crystal & functional & remark & log10 of the rate constant of the forward reaction in s⁻¹ at 200 °C & log10 of the rate constant of the forward reaction in s⁻¹ at 300 °C & log10 of the rate constant of the forward reaction in s⁻¹ at 400 °C & log10 k_b (s⁻¹ per site, unit coverages) at 300 °C & log10 of the reaction probability per gas-surface collision at 300 °C \\
\hline
the reaction O2* → 2 O* on Ru(10-15) & harmonic transition-state theory on RPBE//rev-vdW-DF2 & it probably has a faster way to split & 13.0 & 13.1 & 13.1 & -16.4 & 0.0 \\